SrMg2P2 in I4/mmm / MACE-MPA-0 (machine-learned potential) / formation energy -0.83 eV/atom
TaIrCu4 in F-43m / rSCAN (remark: doubtful: it includes the strain energy of another functional's geometry) / formation energy -0.15 eV/atom
C5H7N11O6 in P-1, at 1 GPa / DD-PBE0 / computed electronic band gap 4.46 eV
cobalt digermanide in P42/mnm, +3% biaxial strain in the (001) plane / DFT (PBEsol) / electronic DOS in a window of about ±0.2 eV centered on the Fermi energy 0.637 states/eV per atom / strain-induced change in total energy 18.17 meV per atom / mean in-plane stress (negative in compression) 5.447 GPa